Computed values

Q: What does DFT-HSE06 give for Mo1 N4 Na2 Si1 (space group I-4, No. 82) (+3% biaxial strain in the (001) plane)?
A: The strain along the (001) plane normal is -3.086 %.